trigonal YCuZnAs2 in P3m1, trigonal / HSE06 / ΔH_f -0.83 eV per atom